First-principles data

With r2SCAN, we obtain for Y5ZrP6 (C2/m, No. 12) a width of the photon-energy range with hyperbolic dispersion of 0.00 eV and an average interband ε₂ between 800 and 2500 nm of 3.1.